| formula | functional | Ti-H distance in the transition state (breaking bond) [Å] | magnitude of the transition state's imaginary frequency (rigid slab) [cm-1] | net Bader charge on the adsorbate in the transition state [e] | zero-point correction to the forward barrier [eV] |
|---|---|---|---|---|---|
| dissociation of adsorbed TiH into adsorbed Ti and adsorbed H on N/Ti-terminated TiN(100) | rev-vdW-DF2 | 4.01 | 80 | 0.08 | -0.03 |